| Formula | Symmetry | System | Method | Result |
|---|---|---|---|---|
| Na2MnH6 | Fm-3m, No. 225 | - | r2SCAN | orientationally averaged effective hole mass (harmonic average) 1.101 mₑ; shear modulus (VRH average) 15.50 GPa; VRH-averaged elastic modulus E 38.11 GPa; elastic stiffness c11 42.84 GPa; elastic stiffness c12 13.74 GPa; elastic stiffness c44 16.17 GPa |
| VNbO4 | C2/c, No. 15 | (110) slab, 8.8 Å thick film | PBEsol+DMFT | largest long-lived d-shell local moment in the paramagnetic state 1.944 μ_B; max. d-shell μ_inst 2.154 μ_B |